Computed values

crystal  space group  method  net magnetization [μ_B/atom]
K3NpF8  I4/mmm, No. 139  DFT-r2SCAN  0.17